Q: What does rev-vdW-DF2 give for the reaction Ru(tmm)(CO)3* + O* → Ru(CO)3* + CH2C(CH2)CH2O* on Ru(10-15) (tmm: trimethylenemethane) (remark: the saddle is only one stage's, and another may be higher; a much lower path may exist; DFT didn't follow the whole path)?
A: The breaking Ru-C bond distance at the TS is 2.25 angstrom, the d(C–O) at the transition state for the incipient bond is 2.10 angstrom, the imaginary frequency of the transition state (magnitude, rigid slab) is 251 cm-1, the q$_{Bader}$(ads) at the TS is -2.04 e and the zero-point energy correction to the forward activation energy is -0.04 eV.